Computed values

Task: estimate the PET-OMat-S (machine-learned potential) result for the (100) surface of Ca2Pd2Au3 (C2/m) (13.4 Å film).
Answer: surface energy 0.76 J/m2

Q: What does DFT-r2SCAN give for the (100) surface of HfZrSn (P4/nmm) (10.2 Å film)?
A: The density of states within about 0.2 eV of the Fermi level is 1.088 states/eV per atom.

Q: What does PET-OMat-S (machine-learned potential) give for Nb incorporated on the W sublattice (next to 6 Mo and 2 W) in W₅Mo₇ (C2/m) (1-in-15 replacement)?
A: The substitution energy is -0.33 eV.

Task: estimate the DFT-HSE06 result for the orthorhombic BaCu₂Se₂(001) surface (thickness t = 5.3 Å).
Answer: ionization energy 3.94 eV

Q: What does WC give for the InGaS₂(010) surface (C2/c) (thickness t = 11.9 Å)?
A: The electron affinity is 5.18 eV.

Q: What does DFT-r2SCAN give for the Ni₃Te₂Se₄(010) surface (C2/m) (thickness t = 3.7 Å)?
A: The mean distance to the nearest neighbour is 2.247 Å, the distance between the film's outermost nuclei is 2.377 Å and the shortest distance between two atoms is 2.183 Å.

Q: What does AM05 give for a neutral B monovacancy in YB (R-3m) (calculated in a cell of 28 atoms)?
A: The density of states within about 0.4 eV of the Fermi level is 0.750 states/eV per atom.

Task: estimate the DD-r²SCANH result for MgHgSe2 (Cm).
Answer: calculated band gap 1.68 eV

Q: What does DFT-PBEsol give for Cu₂HgSiS₄ (I-42m)?
A: The formation energy is -0.45 eV/atom.

Task: estimate the DFT-HSE06 result for the (100) surface of Ba2CaB2S6 (C2/m) (9.9 Å film).
Answer: calculated band gap 3.16 eV

Task: estimate the DFT-HSE06 result for a neutral O vacancy (site 3 of 4) in MgNiP2O7 (C2) (33-atom cell).
Answer: calculated gap between filled and empty levels 3.717 eV, net spin moment of the cell 6 μB and largest spin moment on one atom 1.782 μB

Q: What does DFT-r2SCAN give for the Hf₂ZrNi(100) surface (Pnma) (thickness t = 8.8 Å)?
A: The calculated band gap is 0.00 eV.